At the transition-state theory on ωB97M-V//r2SCAN+rVV10 level, the reaction Co(CO)2* + H2 → Co(CO)(H2)* + CO on amorphous SiO2 with 4.1 OH per nm² after the reaction O-H* + CoCp(CO)2 → O-Co(CO)2* + CpH (at a gas pressure of 10 Pa, in a 1.45 nm² simulation cell) (remark: not checked against measurements; a lower path may exist; no saddle was found; one patch of a glass that a learned potential made; the precursor's own reaction is doubtful; the slab has a lower form) shows a log10 of the net rate per site in s⁻¹, ignoring competing reactions (150 °C) of -5.1, a log10 of the net rate per site in s⁻¹, ignoring competing reactions (250 °C) of -3.1, a log10 of the net rate per site in s⁻¹, ignoring competing reactions (350 °C) of -1.8 and a log10 of the net rate per site in s⁻¹, ignoring competing reactions (450 °C) of -0.9.
At the transition-state theory on r2SCAN+rVV10 level, the reaction Ru(EtCp)2 → C14H17Ru* + H* (by C-H scission, on the surface's metal atoms; Ru(EtCp)2 = bis(ethylcyclopentadienyl)ruthenium) at a full inhibitor layer of octylphosphonic acid (bound by OctPO3H2 → PC8H18O3* + ½ H2; 5.0 per nm²), less one molecule per cell, on clean TiN(100) (at a gas pressure of 10 Pa, in a 1.78 nm² simulation cell) (remark: not checked against measurements; a lower path may exist; from a constrained structure, not a true saddle; its electronic state is in doubt; the final products' energy is unknown; with estimated vibrations) shows a log10 of the net rate per site in s⁻¹, ignoring competing reactions (150 °C) of -36.2, a log10 of the net rate per site in s⁻¹, ignoring competing reactions (250 °C) of -29.5 and a log10 of the net rate per site in s⁻¹, ignoring competing reactions (350 °C) of -24.9.